DFT results

Q: What does HSE06 give for ZrHf$_{3}$O$_{2}$ in Imma, No. 74?
A: The E$_{f}$ is -1.73 eV/atom.

Task: estimate the PBEsol result for Nb$_{2}$Si$_{3}$C$_{5}$ in P3m1, No. 156.
Answer: E$_{f}$ 0.06 eV/atom

Task: estimate the optB88-vdW result for Ru$_{5}$NbSi$_{4}$ in P4/mmm, No. 123 (remark: doubtful: it includes the strain energy of another functional's geometry).
Answer: E$_{f}$ -0.39 eV/atom

Task: estimate the HSE06 result for TlVF$_{2}$ in R$\bar{3}$m, No. 166 (remark: doubtful: it includes the strain energy of another functional's geometry).
Answer: E$_{f}$ -2.26 eV/atom

Task: estimate the r2SCAN result for Zn$_{2}$Ti$_{2}$InSc$_{3}$N$_{2}$ in Fmmm, No. 69.
Answer: E$_{f}$ -0.79 eV/atom

Task: estimate the TM result for TlAl$_{3}$Ni$_{6}$Y$_{2}$ in C2/m, No. 12 (remark: doubtful: it includes the strain energy of another functional's geometry).
Answer: E$_{f}$ -0.42 eV/atom

Task: estimate the SevenNet-0 (machine-learned potential) result for CoFe$_{8}$ in I4/mmm, No. 139.
Answer: E$_{f}$ -0.03 eV/atom

Task: estimate the r2SCAN+D3(BJ)-ATM result for La3InGe in Fmmm (remark: doubtful: it includes the strain energy of another functional's geometry).
Answer: E$_{f}$ -0.71 eV/atom

Task: estimate the HSE06 result for ZnCd$_{2}$SeTe$_{2}$ in Cmc2$_{1}$, No. 36.
Answer: E$_{f}$ -0.66 eV/atom

In experiments on PbI2 (P-3m1), the formation enthalpy is -175.48 kJ/mol (298 K).
Q: What does r2SCAN+rVV10 give for PbI$_{2}$ in P3m1, No. 156?
A: The E$_{f}$ is -1.01 eV/atom.

Q: What does LAK give for RhSb3Se4S4 in C2/m (remark: doubtful: it includes the strain energy of another functional's geometry)?
A: The E$_{f}$ is -0.22 eV/atom.

Q: What does PET-OMat-S (machine-learned potential) give for CaSr$_{8}$ in I4/mmm, No. 139?
A: The E$_{f}$ is 0.01 eV/atom.

Q: What does vdW-DF2 give for Y6FeSn2 in P-62m (remark: doubtful: it includes the strain energy of another functional's geometry)?
A: The E$_{f}$ is -0.29 eV/atom.

Q: What does PBEsol give for InAl$_{2}$Fe$_{3}$Co$_{6}$ in Immm, No. 71?
A: The E$_{f}$ is -0.20 eV/atom.

Q: What does SCAN+rVV10 give for Al$_{3}$NiCa$_{3}$Si$_{2}$ in P$\bar{6}$2m, No. 189 (remark: doubtful: it includes the strain energy of another functional's geometry)?
A: The E$_{f}$ is -0.48 eV/atom.

Task: estimate the r2SCAN+rVV10 result for Ni$_{3}$Zr$_{2}$Hf$_{2}$As$_{8}$ in P$\bar{4}$m2, No. 115.
Answer: E$_{f}$ -0.81 eV/atom

Q: What does PET-OMAD-S (machine-learned potential) give for Ga$_{5}$AlZn$_{2}$Ti$_{4}$ in Cm, No. 8?
A: The E$_{f}$ is -0.46 eV/atom.

Q: What does PBEsol give for NbMg$_{4}$SbAs$_{6}$ in Cm, No. 8?
A: The E$_{f}$ is -0.18 eV/atom.

Task: estimate the PBEsol result for Zr12Ir2Te3Se in P-6.
Answer: E$_{f}$ -0.78 eV/atom

Task: estimate the HSE06 result for Zn$_{2}$AgHf$_{2}$ in P4/mbm, No. 127 (remark: doubtful: it includes the strain energy of another functional's geometry).
Answer: E$_{f}$ -0.12 eV/atom

Q: What does r2SCAN give for Pd$_{4}$Zr$_{3}$HfGe$_{4}$ in Pm, No. 6?
A: The E$_{f}$ is -0.93 eV/atom.

Q: What does vdW-DF-cx give for Zn$_{2}$HgCdS$_{3}$Se in Cm, No. 8?
A: The E$_{f}$ is -0.64 eV/atom.

Q: What does PBEsol give for AuBa$_{3}$ in R$\bar{3}$m, No. 166?
A: The E$_{f}$ is -0.33 eV/atom.

Task: estimate the r2SCAN result for Sn$_{3}$Pd$_{2}$Ni$_{6}$Sb in Pmm2, No. 25.
Answer: E$_{f}$ -0.12 eV/atom